{"compound": "Ir(001) bonded to Ca-terminated CaZrO3(010)", "method": "r2SCAN+rVV10 with HSE06 band edges", "electron Schottky barrier [eV]": 2.36}
{"compound": "Rh on an amorphous HfSiO4 substrate", "method": "r²SCAN", "remark": "a learned potential made the glass; this method failed a lab check: effective work function on HfO₂", "metal gate effective work function [eV]": 5.091}